Simulation summary

Ca3Ni2Zn2Sb4 (P-3m1), Cu substituting for Zn, 1 in 6 by LDA (remark: doubtful: it includes the strain energy of another functional's geometry) => substitution energy 0.10 eV
SnCu2Sr (R-3m), (11-20)-oriented surface, 4.4-Å-thick slab by r2SCAN => conduction band minimum below the vacuum level 3.41 eV
Ir2CoNi, (100) film, about 7 Å thick, with Pt for the outermost Co by PBEsol+DMFT => largest persistent d-electron local moment in the paramagnet 0.425 μB, largest instantaneous d-shell moment m_inst 1.534 μB, effective mass enhancement 1.337
ordered Cd0.5Hg0.5Te0.125S0.875 (P1) by PET-OMat-S (machine-learned potential) => Voigt–Reuss–Hill shear modulus 15.40 GPa, Young's modulus (Voigt–Reuss–Hill average) 41.72 GPa, frequency of the highest optical mode at Γ in the computed cell 265.8 cm-1, ΔH_mix relative to CdHgS2 (I-42d) and CdHgTe2 (I-42d) 13.12 meV atom⁻¹, Poisson's ratio from the Hill-averaged bulk and shear moduli 0.355, aggregate compressional wave velocity VP 3.373 km/s
Ir2V (I4_1/amd), (1 0 1)-oriented surface, 11.2-Å-thick slab by r2SCAN => density of states N(E) averaged over approximately EF ± 0.2 eV 0.738 states/eV per atom, spin polarization near EF 18.72 %, maximum site-projected spin moment 1.016 μB
Ag5Al3 (P-4m2), Ga substituting for Al (next to 8 Ag and 4 Al), 1 in 12 by r2SCAN => lattice parameter a 3.984 Å, length of lattice vector c 8.262 Å, avg. dopant–NN distance (12 neighbors) 2.856 Å, relative variation of the volume per atom 0.188 %
AuO (P2_1/c), (1 1 0)-oriented surface, 10.9-Å-thick slab by r2SCAN+D3(BJ) => surface formation energy 1.36 J m-2
SnHf2In4O12 (P1) by r2SCAN => median ħω of optical transitions 9.008 eV, ΔH_mix relative to In4Sn3O12 (P1) and In4Hf3O12 (P1) 8.200 meV atom⁻¹